{"formula": "hydroxylated α-cristobalite SiO2(101) (single silanols, 4.9 OH/nm²)", "case": "gain peak (mostly the bend of OH bonded to Si) in the infrared difference spectrum (after less before, reacting groups only, field normal to the surface, 20 cm-1 line width) of the step O-H* + SiMe2(NMe2)2 → O-SiMe(NMe2)2* + CH4, slab model with a cell area of 1.6 nm²", "xc": "r2SCAN+rVV10", "remark": "not checked against measurements; the product may have lower forms", "increase in infrared intensity per cell (equivalent single line of the same height) [km/mol]": 55}
{"formula": "Si(001)-(2×1):H surface", "case": "gain peak (mostly the antisymmetric stretch of H bonded to Ge and Si) in the infrared difference spectrum (after less before, reacting groups only, field normal to the surface, 20 cm-1 line width) of the step H* + H* → H2(g) (with both atoms from the first of two neighbouring top atoms that aren't dimerised (SiH-H and GeH-H); each site atom also has an outer H), slab model with a cell area of 2.4 nm²", "xc": "r2SCAN+rVV10", "remark": "not checked against measurements; this method's intensities are noisy on Si and Ge, and weak ones by twofold or more; the product may have lower forms", "increase in infrared intensity per cell (equivalent single line of the same height) [km/mol]": 7.4}